Calculated properties

With HSE06 on r2SCAN geometries, we obtain for an O atom (bonded to 2 In and 1 Ga; to 3 In and 1 Ga without the defect; 3.37 Å from the defect) at an O vacancy (charge 0; the missing O was bonded to 2 In, 1 Ga and 1 Zn; nearest metals Zn at 1.8 Å, Ga at 1.9 Å, In at 2.6 Å, In at 2.6 Å and Ga at 3.3 Å) in low-density non-crystalline InGaZnO4 (mass density 4.75 g/cm³) (remark: such values missed their lab check; a learned potential made the glass) a ¹⁷O quadrupole coupling constant (C_Q) of 2.21 MHz.